Computed values

formula; space group; method; remark; result
NbCoGe; F-43m; r2SCAN meta-GGA; signs depend on the cell's orientation; piezoelectric strain coefficient (d14) -5.0 pC/N
CuGaGeTe4; #82; r2SCAN+rVV10 and r2SCAN; signs depend on the cell's orientation; "piezoelectric strain coefficient (d14) -1.3 pC/N; piezoelectric strain coefficient (d15) 5.5 pC/N; piezoelectric strain coefficient (d31) 4.0 pC/N; piezoelectric strain coefficient (d36) -3.2 pC/N"
Sr4BiO7; P21; r2SCAN and HSE06; signs depend on the cell's orientation; "piezoelectric strain coefficient (d34) -0.6 pC/N; piezoelectric strain coefficient (d36) -1.9 pC/N"
AgBiMo2O8; I-4; r2SCAN meta-GGA; signs depend on the cell's orientation; "piezoelectric strain coefficient (d14) -17.5 pC/N; piezoelectric strain coefficient (d15) -2.2 pC/N; piezoelectric strain coefficient (d31) 35.8 pC/N; piezoelectric strain coefficient (d36) -19.3 pC/N"